{"formula": "ZrNbZn6", "sg": "P4/mmm", "case": "Mg substituting for Zn (next to 4 Nb and 8 Zn), 1 in 24", "xc": "vdW-DF-cx", "DOS within ~0.4 eV of E_F [states/eV per atom]": 0.542}
{"formula": "AlInN2", "sg": "Pmn2_1, No. 31", "case": "neutral vacancy on the N sublattice (V_N) (site 3 of 4), periodic cell with 32 atoms", "xc": "DD-RSH-CAM", "theoretical width of the largest electronic gap close to E_F [eV]": 2.058, "largest local magnetic moment (spin contribution) [Bohr magnetons]": 0.032, "experimental value": "Al0.5In0.5N (alloy, wurtzite, P63mc): optical gap 2.56 eV (film, sputtered on sapphire, degenerate n-type 10^20-10^21 cm-3, Burstein-Moss shifted)"}
{"formula": "Ni5Pt2Mn3", "sg": "Pmmm, No. 47", "case": "(110) face, 8.4 Å thick film", "xc": "r2SCAN", "total magnetic moment per atom [μB per atom]": 1.67}
{"formula": "Al3La12Mg", "sg": "P4/mmm, No. 123", "case": "neutral vacancy on the La sublattice (V_La) (site 4 of 5), 32-atom supercell, referenced to the pure elements", "xc": "PET-OMAD-S (machine-learned potential)", "formation energy E_f [eV]": 1.12}
{"formula": "ZnAuSr", "sg": "Pnma, No. 62", "xc": "LDA", "DOS within ~0.4 eV of E_F [states/eV per atom]": 0.559}
{"formula": "Ta4WCr", "sg": "P4/mmm", "xc": "HSEsol", "DOS within ~0.4 eV of E_F [states/eV per atom]": 0.851}
{"formula": "La7Sr", "sg": "Immm, No. 71", "case": "(100) face, 9.2 Å thick film", "xc": "PET-OMAD-S (machine-learned potential)", "γ_surf [J/m²]": 0.59}
{"formula": "InAgSeTe", "sg": "R3m, No. 160", "case": "substitutional As on the Te site (As_Te), 1-in-7 replacement", "xc": "r2SCAN", "DOS within ~0.4 eV of E_F [states/eV per atom]": 0.253}
{"formula": "Pt4Pd4Zn", "sg": "I4/mmm", "case": "(100) surface, 8.2 Å film", "xc": "PBEsol", "work function φ [eV]": 5.09}
{"formula": "InCo2Sc", "sg": "P4/mmm, No. 123", "case": "neutral vacancy on the In sublattice (V_In), periodic cell with 32 atoms", "xc": "r2SCAN", "average nearest-neighbor outward relaxation at the defect site [Å]": -0.040, "largest host-atom relaxation distance [Å]": 0.138}
{"formula": "Al3Nb12Ti", "sg": "Pmmm, No. 47", "case": "neutral Al antisite on the Nb site (Al_Nb) (site 4 of 5), 32-atom supercell, referenced to the pure elements", "xc": "optB88-vdW", "remark": "doubtful: it includes the strain energy of another functional's geometry", "formation energy E_f [eV]": -0.17}
{"formula": "AuPt2Hf", "sg": "P4/mmm, No. 123", "case": "(110) face, 12.2 Å thick film", "xc": "HSE06", "work function φ [eV]": 4.84}
{"formula": "ReSTe", "sg": "I-4m2, No. 119", "case": "substitutional Ce on the Re site (Ce_Re), 1-in-8 replacement", "xc": "r2SCAN+D3(BJ)", "substitution energy E_sub [eV]": -1.55}
{"formula": "Al2Ag3Au8", "sg": "Cmmm, No. 65", "case": "(010) face, 14.9 Å thick film", "xc": "LDA", "remark": "doubtful: it includes the strain energy of another functional's geometry", "γ_surf [J/m²]": 1.50}
{"formula": "CaFAt", "case": "Sb substituting for Ca in a sheet, 1 in 8", "xc": "HSE06", "remark": "doubtful", "IP [eV]": 5.31}
{"formula": "In2PdSc", "sg": "Cmcm, No. 63", "case": "(001) face, 3.6 Å thick film", "xc": "LDA", "remark": "doubtful: it includes the strain energy of another functional's geometry", "γ_surf [J/m²]": 1.60}